Computed values

## Mg4Ir2GeSi (space group P-6m2), Al substituting for Ge, 1 in 4
r2SCAN+SOC results
substitution energy E_sub: -0.2 eV

## Nb₄CoNi₇ (space group P3̄m1, no. 164)
r2SCAN results
calculated energy gap: 0.0 eV

## CsSrBiBr6 (space group P312), neutral Br vacancy, 27-atom cell
r2SCAN+D4 results
net μ_spin per cell: 1 μ_B
largest on-site spin moment: 0.422 μ_B

## AlNbO4 (space group P2), Ta substituting for Nb (site 2 of 2), 8.33% Ta
PBEsol results
remark: doubtful: the cell isn't fully relaxed
calculated largest energy gap near the Fermi level: 3.182 eV
calculated ε(lowest unoccupied) − ε(highest occupied): 3.182 eV

## Al₆PAs₃Sb₂ (space group Pm, no. 6), Liᵢ[0] defect, 24-atom cell, from the pure elements
LDA results
remark: doubtful: it includes the strain energy of another functional's geometry
formation energy: 0.0 eV

## BeCd₃SeTe₃ (space group Cm, no. 8)
BLYP results
remark: doubtful: it includes the strain energy of another functional's geometry
heat of formation: -0.5 eV per atom

## Gd₃YSc₄O₁₂ (space group Pm, no. 6)
PBEsol results
longitudinal sound speed in the polycrystalline material: 6.757 km/s
shear sound speed (polycrystalline): 3.669 km/s
elastic-constant Debye temperature TD: 528.9 K
hole effective mass (harmonic mean over directions): 1.027 m0

## Rb₃IrO₄ (space group I4/mmm, no. 139), Rh_{Ir} defect, 1 in 4
r2SCAN results
unit-cell edge length a: 6.544 Å
cell parameter along the c axis: 7.391 Å
average of the 4 shortest interatomic distances from the doping site: 1.863 Å
ΔV/V (per-atom volumes): -0.218 %

## Ag2HgGeSeTe3 (space group Cm)
vdW-DF2 results
remark: doubtful: it includes the strain energy of another functional's geometry
heat of formation: 0.0 eV per atom

## Mg₂TiCuZn₂CdSi₂ (space group Amm2, no. 38)
PET-MAD-S 1.6 (machine-learned potential) results
G_VRH: 42.90 GPa
VRH-averaged elastic modulus E: 110.7 GPa
Γ-point frequency of the computational cell's topmost phonon branch: 318.2 1/cm
ΔE_mix vs. Amm2 Mg₃CuZn₂CdSi₂ and Amm2 Ti₃CuZn₂CdSi₂: -12.54 meV atom⁻¹
polycrystalline Poisson's ratio ν (Hill average): 0.290
longitudinal sound speed in the polycrystalline material: 5.285 km/s

## YAP (yttrium orthoaluminate), Zn_{Al} defect, 1 in 8
r2SCAN+D3(BJ)-ATM results
net μ_spin per cell: 1 μ_B
largest on-site spin moment: 0.165 μ_B

## Sr₂Pd₂Ag(100) surface (space group P4/mbm, no. 127), 11.1 Å film
WC results
DOS within ~0.2 eV of EF: 0.357 states/eV per atom

## ζ-niobia, H_{O} defect (next to 3 Nb), 1 in 20
HSE06 results
calculated largest energy gap near the Fermi level: 2.651 eV
calculated ε(lowest unoccupied) − ε(highest occupied): 1.190 eV
net μ_spin per cell: 1 μ_B
largest on-site spin moment: 0.410 μ_B
expt.: undoped Nb2O5 (U3O8 type): band gap 3.3 eV

## Ta₇VC₈ (space group P1̄, no. 2), Si_{C} defect (site 4 of 4), 1 in 16
PBEsol results
DOS within ~0.4 eV of EF: 0.334 states/eV per atom

## Li2YLuS4 (space group I-4m2)
r2SCAN results
V/N: 20 Å³/atom

## Cd5SSe2Te2 (space group Cm), (010) surface, 6.6 Å film
PBEsol results
E_surf: 0.3 J/m^2